Simulation summary

* hexagonal NNb in P-6m2, fluorine trapped by the niobium vacancy: PBEsol on rescaled r2SCAN geometries (remark: not checked against measurements) log10 of the vacancy concentration per host atom required to trap 50% of the F at 100 °C -41.6, log10 of the vacancy concentration per host atom required to trap 50% of the F at 400 °C -23.5, log10 of the vacancy concentration per host atom required to trap 50% of the F at 800 °C -15.1